Computed values

Q: What does PBE give for Sn3GeO4 (Cm) (remark: doubtful: it includes the strain energy of another functional's geometry)?
A: The ΔHf is -1.15 eV per atom.